According to B2GP-PLYP-D3(BJ)//ωB97X-D3(BJ), the dipolar dissociation (DD) channel e⁻ + TaHF → H⁻ + [TaF]⁺ + e⁻ (gas phase) (remark: not checked against measurements; a ground state's spin is unsure) has a thermochemical threshold energy at 0 K of 9.81 eV.

At the B2GP-PLYP-D3(BJ)//ωB97X-D3(BJ) level, the gas-phase dissociative ionization e⁻ + TiF2(OH)2 → TiF2(OH) + OH⁺ + 2 e⁻ (remark: not checked against measurements) shows a thermochemical threshold energy at 0 K of 17.49 eV.

According to PBE0-D3(BJ)//ωB97X-D3(BJ), the gas-phase ion-pair formation e⁻ + HfI(NMe2) → Hf(NMe2)⁺ + I⁻ + e⁻ (remark: not checked against measurements) has a thermochemical threshold energy at 0 K of 6.65 eV.

At the PBE0-D3(BJ)//ωB97X-D3(BJ) level, the gas-phase ion-pair formation e⁻ + Ru(allyl)Cl(CO)2 → Ru(allyl)(CO)2⁺ + Cl⁻ + e⁻ (remark: not checked against measurements) shows a thermochemical threshold energy at 0 K of 6.82 eV.

According to B2GP-PLYP-D3(BJ)//ωB97X-D3(BJ), the gas-phase dissociative ionization e⁻ + SnCl3(NHMe) → SnCl3 + NHMe⁺ (rearranged) + 2 e⁻ (remark: not checked against measurements) has a thermochemical threshold energy at 0 K of 8.70 eV.

According to ωB97M-V//ωB97X-D3(BJ), the Br-loss channel forming SnH3⁻ in DEA to gaseous SnH3Br (remark: not checked against measurements) has a thermochemical threshold energy at 0 K of 1.47 eV.

At the r2SCAN-D4//ωB97X-D3(BJ) level, the gas-phase dissociative ionization e⁻ + MoO(OMe) → MoO + OCH3⁺ (rearranged) + 2 e⁻ (remark: not checked against measurements) shows a thermochemical threshold energy at 0 K of 11.80 eV.

According to r2SCAN-D4//ωB97X-D3(BJ), the gas-phase dissociative electron attachment e⁻ + Sn(NEtMe)4 → Sn(NEtMe)3 + NEtMe⁻ (remark: not checked against measurements) has a thermochemical threshold energy at 0 K of 1.43 eV.

According to B2GP-PLYP-D3(BJ)//ωB97X-D3(BJ), the gas-phase dissociative ionization e⁻ + SiCl2(SMe2) → SiCl(SMe2)⁺ + Cl + 2 e⁻ (remark: not checked against measurements) has a thermochemical threshold energy at 0 K of 10.39 eV.

At the B2GP-PLYP-D3(BJ)//ωB97X-D3(BJ) level, the gas-phase dissociative electron attachment e⁻ + MgCl(SMe) → MgCl + SMe⁻ (remark: not checked against measurements) shows a thermochemical threshold energy at 0 K of 1.39 eV.

According to ωB97M-V//ωB97X-D3(BJ), the IrOBr2 + O⁻ channel of DEA to gaseous IrO2Br2 (remark: not checked against measurements; unsure, as CCSD(T) disagrees) has a thermochemical threshold energy at 0 K of 1.54 eV.

At the PBE0-D3(BJ)//ωB97X-D3(BJ) level, the gas-phase dissociative electron attachment e⁻ + NbFCl → NbCl⁻ + F (remark: not checked against measurements; a ground state's spin is unsure) shows a thermochemical threshold energy at 0 K of 5.18 eV.